First-principles data

Within HISS, O interstitial near the amorphous Al<sub>2</sub>O<sub>3</sub>/amorphous InGaZnO<sub>4</sub> interface (1.5 Å into amorphous InGaZnO<sub>4</sub> from interface 2, bonded to 1 Al + 1 O at charge 0 and to 1 Al + 2 In at charge -2) (remark: one site in one model; includes a wider rearrangement of the stack; not converged with the cell's size; the same calculation in HSE06 missed its lab check) is found to have a (0/-2) charge transition level above the VBM of amorphous InGaZnO<sub>4</sub> of 1.91 eV.